DFT (PBEsol) gives the Si_Ti substitution in the TiN(001)/amorphous HfO2/TiN(001) sandwich (outermost electrode layer at interface 1, site coordinated by 5 N + 1 O, 8.6×10¹³ cm⁻²) (remark: one site in one model; not checked against measurements) a formation energy E_f with EF set by the electrode (Si and hcp Ti references) of 3.50 eV.